| Formula | Space group | Method | Result |
|---|---|---|---|
| PtNi3Si2 | P4mm | DFT-r2SCAN | unscreened free-carrier plasma energy ħω_p 3.52 eV; lowest principal unscreened plasma frequency 3.13 eV; lowest plasmon energy ħω_pl 19.76 eV; solar energy absorption of an opaque layer 45 %; daylight transmittance of a 10 nm film 24 %; hyperbolic bandwidth 0.00 eV |
| CdCaF4 | P4/mmm | DFT-r2SCAN | EFG V_zz (Ca) -0.129 ×10²¹ V/m²; asymmetry parameter η of the Ca EFG tensor 0.00; Ca quadrupolar coupling constant C_Q (absolute value) 0.127 MHz; Ca NQR frequency ν_NQR (highest line) 0.027 MHz; EFG V_zz (Cd) 0.24 ×10²¹ V/m²; asymmetry parameter η of the Cd EFG tensor 0.00 |
| Ga3Pd2Sr2 | C2/m | DFT-r2SCAN | mean net atomic charge of Sr from Bader analysis 1.32 e; mean net atomic charge of Pd from Bader analysis -1.04 e; mean net atomic charge of Ga from Bader analysis -0.19 e |
| Ag3NaF6 | Amm2 | DFT-r2SCAN | electron effective mass m_n* (density of states) 6.1 m_e; effective density of states for electrons at T = 300 K 3.8e+20 cm⁻³; energy difference from the first conduction band to the next with the same spin 0.32 eV; effective hole mass 7.0 m_e; hole DOS effective mass 6.0 m_e; N_v at 300 K 3.7e+20 cm⁻³ |